{"formula": "rhombohedral RbLaO2(10-14)/fluorite CaF2(110), lattice match 3", "xc": "r²SCAN+rVV10", "ideal work of separation [J/m2]": 0.980, "minimum atom–atom distance between film and substrate [Å]": 2.26, "interface dipole [eV]": -0.604}
{"formula": "trigonal Ta2C(01-11)/fcc Cu(100), lattice match 3", "xc": "r²SCAN+rVV10", "ideal work of separation [J/m2]": 3.38, "minimum atom–atom distance between film and substrate [Å]": 2.02, "ΔΦ (Ta2C relative to Cu) [eV]": -0.0719}
{"formula": "cubic TiN(100)/orthorhombic BaZnF4(010) Schottky contact", "xc": "r²SCAN+rVV10 with HSE06 band edges", "remark": "this method failed a lab check: a barrier's change between two metals on one substrate", "Schottky barrier to the conduction band [eV]": 0.364, "Schottky barrier to the valence band [eV]": 6.80}
{"formula": "I4/mcm CuAl2(101) on Pnma Sr2Sn(001)", "xc": "r²SCAN+rVV10 with HSE06 band edges", "remark": "this method failed a lab check: a barrier's change between two metals on one substrate", "Schottky barrier to the conduction band [eV]": 0.428, "Schottky barrier to the valence band [eV]": 0.0994}
{"formula": "cubic Mo3Ge(100)/cubic C(100)", "xc": "r²SCAN+rVV10", "minimum atom–atom distance between film and substrate [Å]": 2.32, "interface dipole [eV]": -0.777}
{"formula": "Fm-3m KF(100) on Pm-3m SrZrO3(100)", "xc": "r²SCAN+rVV10", "ideal work of separation [J/m2]": 0.800, "minimum atom–atom distance between film and substrate [Å]": 2.27, "interface dipole [eV]": -2.58}
{"formula": "vertical MoSTe/MoTeSe heterostructure of monolayers", "xc": "r²SCAN+rVV10 with HSE06 band edges", "conduction band discontinuity ΔEc (positive if higher in MoSTe) [eV]": 0.826}
{"formula": "pyrochlore Gd2Sn2O7(110)/orthorhombic Sc2S3(001)", "xc": "r²SCAN+rVV10 with HSE06 band edges", "remark": "4f levels left out", "valence band discontinuity ΔEv (positive if higher in Gd2Sn2O7) [eV]": -2.00, "conduction band discontinuity ΔEc (positive if higher in Gd2Sn2O7) [eV]": 0.621}